Simulation summary

compound & space group & system & method & remark & result \\
\hline
diffusion of the interstitial O along the coincidence interface of Al3Sc(111) with Ta-terminated WC-type TaN(0001) & - & matched at 1:4 surface cells, rotated by 0°, TaN strained by -1.6% and -1.6% & RPBE & the same calculation in r2SCAN missed its lab check; an idealized interface & migration energy along [10-1] 0.48 eV; migration energy along [-12-1] 0.48 eV; lowest activation energy for migration along the boundary minus that in the bulk -0.04 eV; migration barrier in the easiest direction minus the bulk's, plus the segregation energy -0.15 eV \\
Re2Al & I4/mmm & interstitial Re & GGA-PBEsol & the same calculation in r2SCAN missed its lab check on diffusion in compounds; a lower path may exist & migration barrier perpendicular to the c axis 0.78 eV; activation energy for diffusion in the basal plane (formation + migration), stoichiometric crystal at 300 °C 8.97 eV; migration energy in the basal plane, referenced to the lowest-energy metastable state on the migration path 0.30 eV; E_m along c 0.79 eV; c-axis diffusion activation energy Q, E_f + E_m, stoichiometric composition at 300 °C 8.97 eV \\
surface Zr vacancy on Si/Zr-terminated ZrSi(111) (CrB structure) & - & ideal cut, lowest-energy termination & GGA-PBEsol & the same calculation in r2SCAN missed its lab check on pure metals' adatoms; the path runs obliquely to this direction & migration energy along [1-10] 2.72 eV; activation energy Q for [1-10] diffusion, formation plus migration, at exact stoichiometry and 300 °C 3.99 eV; barrier height for migration crosswise to [1-10] 2.72 eV; effective diffusion barrier across [1-10], formation energy plus migration barrier, stoichiometric crystal at 300 °C 3.99 eV \\
α-quartz SiO2 & P3221 & Au migration by the interstitial mechanism, path: the lowest for long-range travel along one line, charge +1 & r²SCAN & not checked against measurements & barrier height for migration 0.23 eV \\
Nb4N3 & I4/mmm & interstitial Al (Al_{i}) diffusion & r²SCAN & not checked against measurements & E_m in the (001) plane 3.00 eV; upper bound on the migration barrier for three-dimensional diffusion 3.92 eV; formation energy of the highest transition state for Al migration, referenced to bulk Al 8.13 eV \\
4H-SiC & P63mc & Au migration by the interstitial mechanism, path: the lowest for long-range travel within one plane, charge +1 & r²SCAN & not checked against measurements & barrier height for migration 1.00 eV \\
diffusion of the Si self-interstitial along the (112)[1-10] symmetric tilt grain boundary in C11b WSi2 & - & - & RPBE & not checked against measurements & migration energy along [1-10] 1.49 eV; migration energy along [11-1] 1.08 eV; lowest activation energy for migration along the boundary minus that in the bulk 0.68 eV; migration barrier in the easiest direction minus the bulk's, plus the segregation energy -3.91 eV \\
MoN & Pnma & interstitial W (W_{i}) diffusion, axes b < c < a & PBEsol on r2SCAN geometries & not checked against measurements; the perfect host can distort, which makes this less sure & migration energy along [010] 2.56 eV; 3D migration barrier 2.71 eV; formation energy of the highest transition state for W migration, referenced to bulk W 11.41 eV; energy of the true interstitial relative to the lowest-energy configuration, in which it occupies a host site 0.33 eV; activation energy for migration as a true interstitial, with no stop on a host atom's site 2.67 eV \\
Pt & - & interstitial O (O_{i}) diffusion, path: the lowest for long-range travel & RPBE & - & barrier height for migration 1.45 eV \\
GaN & - & vacancy-mediated Ca diffusion on the Ga sublattice, path: the lowest for long-range travel within one plane, charge -4 & HSE & the pair may not be bound; not checked against measurements & barrier height for migration 2.25 eV \\
Si adatom on Si-terminated A15 Mo3Si(210) & - & ideal cut, lowest-energy termination & RPBE & the same calculation in r2SCAN missed its lab check on pure metals' adatoms; this ideal face wouldn't be stable in equilibrium & migration energy along [001] 1.68 eV; barrier height for migration crosswise to [001] 2.83 eV \\
α-Co & - & vacancy-mediated Ru diffusion on the Co sublattice, path: the lowest for long-range travel & GGA-PBEsol & - & barrier height for migration 1.01 eV \\
Ru adatom on hcp Ru(10-10) & - & in a larger cell of 165 sites, ideal cut, lowest-energy termination & GGA-PBEsol & the same calculation in r2SCAN missed its lab check & migration energy along [010] 0.55 eV; barrier height for migration crosswise to [010] 1.27 eV \\
diffusion of the Al interstitial or interstitialcy in bulk diamond-cubic Si & - & charge +1 & GGA-PBEsol & not checked against measurements; no finite-size charge correction; not relaxed in its magnetic state & migration energy (E_m) 1.17 eV \\
Ni2Si & Pnma & Ni_Si–V_Si defect complex & RPBE & the same calculation in r2SCAN missed its lab check on diffusion in compounds; a lower path may exist & E_m (∥ a) 2.03 eV; sum of defect formation energy and migration barrier along a, stoichiometric crystal at 300 °C 3.71 eV; E_m along c 2.12 eV; c-axis diffusion activation energy Q, E_f + E_m, stoichiometric composition at 300 °C 3.81 eV \\
diffusion of the Si vacancy along the (101) twin boundary in MnP-type NiSi & - & - & r²SCAN & not checked against measurements & migration energy along [010] 0.81 eV; migration energy along [-101] 0.79 eV; lowest activation energy for migration along the boundary minus that in the bulk -0.17 eV; migration barrier in the easiest direction minus the bulk's, plus the segregation energy -0.10 eV \\
Ir & Fm-3m & Ti migration by the vacancy mechanism, on Ir's site, paired with a vacancy of Ir & optB86b-vdW on r2SCAN geometries & not checked against measurements; a lower, disordered structure isn't counted & 3D migration barrier 2.58 eV; highest transition-state energy among the impurity hops, referenced to the ground-state impurity–vacancy complex 1.68 eV; solute–vacancy binding energy (positive = attractive) -0.12 eV \\
Si vacancy on Ni/Si-terminated fluorite NiSi2(110) & - & ideal cut & RPBE & the same calculation in r2SCAN missed its lab check on pure metals' adatoms; this ideal face wouldn't be stable in equilibrium & migration energy along [-110] 0.92 eV; barrier height for migration crosswise to [-110] 1.11 eV \\
Zr & P6_3/mmc & interstitial Si (Si_{i}) diffusion & RPBE on r2SCAN geometries & not checked against measurements; activation energies built on it missed their lab check & E_m in the (001) plane 0.60 eV; 3D migration barrier 0.87 eV \\
diffusion of the Si vacancy in bulk C54 TiSi2 & - & - & r2SCAN+rVV10 & the same calculation in r2SCAN missed its lab check & migration energy (E_m) 0.41 eV \\
θ-TaN & - & vacancy-mediated In diffusion on the Ta sublattice, path: the lowest for long-range travel within one plane & RPBE & not checked against measurements & barrier height for migration 3.74 eV \\
Ta2C & P-3m1 & vacancy-assisted Cu migration, on Ta's site, paired with a vacancy of Ta & HSE06 on r2SCAN geometries & not checked against measurements; a hybrid on so coarse a k-mesh is unreliable in a metal; activation energies built on it missed their lab check & E_m in the (001) plane 3.70 eV \\
diamond-cubic Ge & Fd-3m & C migration by the interstitial mechanism, path: the lowest for long-range travel, charge 0 & r²SCAN & - & barrier height for migration 0.56 eV \\
the Al vacancy on fcc Al(311) & - & ideal cut & GGA-PBEsol & the same calculation in r2SCAN missed its lab check on pure metals' adatoms & migration energy along [0-11] 0.55 eV; activation energy Q for diffusion in the [0-11] direction, including formation and migration 0.77 eV; barrier height for migration crosswise to [0-11] 0.81 eV; E_f + E_m for diffusion perpendicular to [0-11] 1.03 eV \\